DFT results

compound	space group	theory	heat of formation [eV/atom]
TaTi2Si2C5	P3m1	SOGGA11	-0.20